First-principles data

Crystal; Case; Functional; Remark; Area-normalised count of contacts from film hafnium to electrode tungsten [per nm²]; Minimum d(Hf–W) across the interface (film Hf, electrode W) [Å]; Average Hf–W contact length (Hf in the film, W in the electrode) [Å]
a shorted capacitor of polar (Pca21) Hf0.5Zr0.5O2 (001) between W(110) electrodes; 8 cation planes thick, ordered alloy, bcc W strained to fit the film, abrupt single-domain model, polarization counted from cubic fluorite, with Pt in place of the metal of the electrode's first plane at its top interface, polarized away from the top interface, at the interface that the polarization points toward; r²SCAN+rVV10; "not checked against measurements; an electrode reconstructed"; 13.9; 2.87; 3.26